monoclinic Be1 O5 V4 in Cm was studied in r2SCAN, where its largest atomic moment equals 2.04 μB, its magnetisation equals 0.00 T and its lead of parallel spins over the best other order equals -379 meV per magnetic atom. orthorhombic Li1 O2 Ti1 in Fddd was studied in r2SCAN+U, where its formation energy equals -2.85 eV/atom. Within PBE, Ta2MnSi6 in C222 is found to have a volume of 13.8 Å³/atom. Within r2SCAN, rhombohedral C3 Cr2 N6 in R-3c (remark: the magnetic order is undecided) is found to have a largest atomic moment of 2.48 μB and a magnetisation of 0.57 T. hexagonal Br1 H2 O2 Sc1 in P6_3/mmc was studied in r2SCAN+rVV10, where its formation energy equals -2.00 eV/atom. Within PBEsol, Pa3Sn4 in I-43d is found to have a net magnetic moment of 0.00 μB/atom. Within r2SCAN+rVV10, monoclinic Cl2 N2 S3 in P2_1 is found to have a net magnetic moment of 0.00 μB/atom. Zr3P in I-4 was studied in r2SCAN, where its formation energy equals -0.92 eV/atom.